Simulation summary

gaseous NbS, name: niobium monosulfide / ωB97X-D3(BJ) / Nb-S distance: 2.112 Å